amorphous In-Zn-O with In:Zn = 5:1, In atom (bonded to 5 O at 2.07 to 2.26 Å), defect-free, quenched sample 3 by HSE06 on r2SCAN geometries (remark: such values missed their lab check, which had only other elements; a learned potential made the glass) → ¹¹⁵In quadrupole coupling C_Q (eQV_zz/h) 196 MHz
amorphous In-Ga oxide (In:Ga = 2:1), In atom (bonded to 6 O; 2.62 Å from the defect) at interstitial H (charge +1; as a hydroxyl; nearest metals Ga at 2.4 Å, In at 2.6 Å, Ga at 2.8 Å, Ga at 2.9 Å and In at 3.0 Å) by HSE06 on r2SCAN geometries (remark: such values missed their lab check, which had only other elements; a learned potential made the glass) → ¹¹⁵In quadrupole coupling C_Q (eQV_zz/h) -113 MHz
amorphous In-Ga-Zn-O (In:Ga:Zn = 2:1:1), In atom (bonded to 6 O; 3.14 Å from the defect) at interstitial H (charge -1; as a hydroxyl; nearest metals Zn at 2.6 Å, In at 2.7 Å, In at 3.0 Å, In at 3.1 Å and In at 3.1 Å) by HSE06 on r2SCAN geometries (remark: such values missed their lab check, which had only other elements; a learned potential made the glass; metals trap two of the electrons, and in HSE06 such forms are almost never as stable as charge +1; includes a lasting rearrangement of the glass; the sign means little, as η is near 1) → ¹¹⁵In quadrupole coupling C_Q (eQV_zz/h) 146 MHz
amorphous In-Ga-O with In:Ga = 1:1, In atom (bonded to 6 O; 2.99 Å from the defect) at interstitial H (charge -1; as H on metal; nearest metals Ga at 1.5 Å, Ga at 1.7 Å, Ga at 2.9 Å, In at 3.0 Å and In at 3.3 Å) by r²SCAN (remark: such values missed their lab check, which had only other elements; a learned potential made the glass; usually not the lowest form at this charge) → ¹¹⁵In quadrupole coupling C_Q (eQV_zz/h) -228 MHz, electric field gradient asymmetry parameter 0.50
amorphous In-Ga-Zn-O (In:Ga:Zn = 10:1:1), In atom (bonded to 5 O; 3.35 Å from the defect) at interstitial H (charge -1; as a hydroxyl; nearest metals Zn at 2.5 Å, In at 2.6 Å, In at 2.8 Å, In at 2.9 Å and In at 3.3 Å) by r²SCAN (remark: such values missed their lab check, which had only other elements; a learned potential made the glass; it may ionize in a larger cell; metals trap two of the electrons, and in HSE06 such forms are almost never as stable as charge +1) → ¹¹⁵In quadrupole coupling C_Q (eQV_zz/h) 269 MHz, electric field gradient asymmetry parameter 0.41
amorphous In-Ga-Zn-O (In:Ga:Zn = 3:2:1), In atom (bonded to 5 O; to 4 O without the defect; 3.82 Å from the defect) at interstitial H (charge -1; as H on metal; nearest metals Ga at 1.7 Å, Ga at 1.9 Å, Ga at 2.8 Å, Ga at 2.9 Å and In at 3.3 Å) by r²SCAN (remark: such values missed their lab check, which had only other elements; a learned potential made the glass; usually not the lowest form at this charge) → ¹¹⁵In quadrupole coupling C_Q (eQV_zz/h) -267 MHz, electric field gradient asymmetry parameter 0.61
amorphous In-Ga-Zn-O (In:Ga:Zn = 4:1:1), In atom (bonded to 5 O; to 6 O without the defect; 2.52 Å from the defect) at an O vacancy (charge +2; the missing O was bonded to 2 In and 1 Ga; nearest metals In at 2.5 Å, Ga at 2.6 Å, In at 2.6 Å, In at 3.2 Å and In at 3.5 Å) by HSE06 on r2SCAN geometries (remark: such values missed their lab check, which had only other elements; a learned potential made the glass) → ¹¹⁵In quadrupole coupling C_Q (eQV_zz/h) 348 MHz
am-In₂O₃, In atom (bonded to 6 O at 2.13 to 2.45 Å), defect-free, quenched sample 7 by r²SCAN (remark: such values missed their lab check, which had only other elements; a learned potential made the glass) → ¹¹⁵In quadrupole coupling C_Q (eQV_zz/h) -167 MHz, electric field gradient asymmetry parameter 0.56
amorphous In-Ga-O with In:Ga = 1:2, In atom (bonded to 5 O; to 6 O without the defect; 2.47 Å from the defect) at an O vacancy (charge +2; the missing O was bonded to 1 In and 2 Ga; nearest metals Ga at 2.0 Å, Ga at 2.3 Å, In at 2.5 Å, Ga at 2.9 Å and Ga at 3.1 Å) by r²SCAN (remark: such values missed their lab check, which had only other elements; a learned potential made the glass) → ¹¹⁵In quadrupole coupling C_Q (eQV_zz/h) -205 MHz, electric field gradient asymmetry parameter 0.79
amorphous In-Zn-O with In:Zn = 1:1, In atom (bonded to 5 O; 3.68 Å from the defect) at an O vacancy holding two H (charge 0; as two H on metals; the missing O was bonded to 2 In and 2 Zn; nearest metals Zn at 2.0 Å, In at 2.1 Å, Zn at 2.5 Å, In at 2.7 Å and In at 3.4 Å) by r²SCAN (remark: such values missed their lab check, which had only other elements; a learned potential made the glass; the structure isn't a minimum in HSE06) → ¹¹⁵In quadrupole coupling C_Q (eQV_zz/h) 127 MHz, electric field gradient asymmetry parameter 0.59
amorphous In-Ga oxide (In:Ga = 1:5), In atom (with a share of the trapped electrons; neighbours O at 2.16, 2.16, 2.22 and 2.35 Å; nearest metal Ga at 2.66 Å; 5.17 Å from the defect) at interstitial H (charge -1; as a hydroxyl; nearest metals Ga at 2.5 Å, In at 2.7 Å, Ga at 2.7 Å, Ga at 2.9 Å and Ga at 2.9 Å) by r²SCAN (remark: such values missed their lab check, which had only other elements; a learned potential made the glass; metals trap two of the electrons, and in HSE06 such forms are almost never as stable as charge +1; the sign means little, as η is near 1) → ¹¹⁵In quadrupole coupling C_Q (eQV_zz/h) 316 MHz, electric field gradient asymmetry parameter 0.86
amorphous In-Ga-Zn oxide (In:Ga:Zn = 5:1:3), In atom (bonded to 6 O; 3.95 Å from the defect) at an O vacancy holding one H (charge +1; as H on metal; the missing O was bonded to 2 In and 2 Zn; nearest metals In at 1.9 Å, Zn at 2.0 Å, Zn at 2.4 Å, In at 2.6 Å and Ga at 3.5 Å) by LAK on r2SCAN geometries (remark: such values missed their lab check, which had only other elements; a learned potential made the glass) → ¹¹⁵In quadrupole coupling C_Q (eQV_zz/h) 190 MHz
amorphous In-Zn-O with In:Zn = 2:1, In atom (bonded to 6 O; 2.94 Å from the defect) at two interstitial H from a split H2 (charge 0; as one H on metal and a hydroxyl; the metals nearest to either H are Zn at 1.7 Å, In at 2.1 Å, In at 2.6 Å, In at 2.8 Å and In at 2.9 Å) by LAK on r2SCAN geometries (remark: such values missed their lab check, which had only other elements; a learned potential made the glass) → ¹¹⁵In quadrupole coupling C_Q (eQV_zz/h) -315 MHz
amorphous In-Ga-Zn-O (In:Ga:Zn = 3:1:1), In atom (bonded to 6 O at 2.16 to 2.34 Å), defect-free, quenched sample 6 by r²SCAN (remark: such values missed their lab check, which had only other elements; a learned potential made the glass; the sign means little, as η is near 1) → ¹¹⁵In quadrupole coupling C_Q (eQV_zz/h) 105 MHz, electric field gradient asymmetry parameter 0.99
amorphous In-Ga oxide (In:Ga = 3:1), In atom (bonded to 6 O; to 5 O without the defect; 2.55 Å from the defect) at interstitial H (charge +1; as a hydroxyl; nearest metals Ga at 2.2 Å, In at 2.6 Å, In at 3.0 Å, Ga at 3.1 Å and In at 3.2 Å) by LAK on r2SCAN geometries (remark: such values missed their lab check, which had only other elements; a learned potential made the glass) → ¹¹⁵In quadrupole coupling C_Q (eQV_zz/h) 155 MHz
amorphous In-Zn oxide (In:Zn = 1:2), In atom (bonded to 5 O at 2.10 to 2.25 Å), defect-free, quenched sample 4 by HSE06 on r2SCAN geometries (remark: such values missed their lab check, which had only other elements; a learned potential made the glass) → ¹¹⁵In quadrupole coupling C_Q (eQV_zz/h) 107 MHz
am-InGaZnO₄, In atom (bonded to 6 O; 3.71 Å from the defect) at an O vacancy with one H 2.3 Å away (charge +1; as H on metal; the missing O was bonded to 1 In, 1 Ga and 2 Zn; the metals nearest to the vacant site are Ga at 2.0 Å, Zn at 2.2 Å, Zn at 2.4 Å, In at 3.0 Å and Ga at 3.1 Å) by HSE06 on r2SCAN geometries (remark: such values missed their lab check, which had only other elements; a learned potential made the glass) → ¹¹⁵In quadrupole coupling C_Q (eQV_zz/h) -163 MHz
amorphous In-Ga-Zn-O (In:Ga:Zn = 2:1:3), In atom (bonded to 5 O and 1 H; to 6 O without the defect; 2.06 Å from the defect) at an O vacancy holding two H (charge 0; as two H on metals; the missing O was bonded to 4 In; nearest metals In at 2.2 Å, In at 2.3 Å, In at 2.4 Å, In at 2.8 Å and Zn at 3.0 Å) by HSE06 on r2SCAN geometries (remark: such values missed their lab check, which had only other elements; a learned potential made the glass) → ¹¹⁵In quadrupole coupling C_Q (eQV_zz/h) -252 MHz
amorphous In-Ga-Zn-O (In:Ga:Zn = 2:3:1), In atom (bonded to 4 O; to 5 O without the defect; 2.75 Å from the defect) at an O vacancy holding one H (charge +1; as H on metal; the missing O was bonded to 2 In and 2 Ga; nearest metals Ga at 1.9 Å, In at 2.3 Å, Ga at 2.5 Å, In at 2.8 Å and Ga at 3.6 Å) by LAK on r2SCAN geometries (remark: such values missed their lab check, which had only other elements; a learned potential made the glass) → ¹¹⁵In quadrupole coupling C_Q (eQV_zz/h) 204 MHz
amorphous In-Ga-Zn-O (In:Ga:Zn = 5:1:6), In atom (bonded to 5 O at 2.04 to 2.25 Å), defect-free, quenched sample 5 by r²SCAN (remark: such values missed their lab check, which had only other elements; a learned potential made the glass) → ¹¹⁵In quadrupole coupling C_Q (eQV_zz/h) -128 MHz, electric field gradient asymmetry parameter 0.44